[hybrid DFT (HSE06)] Hf2Ti2BiSb (I4mm): DOS within ~0.4 eV of EF = 0.487 states/eV per atom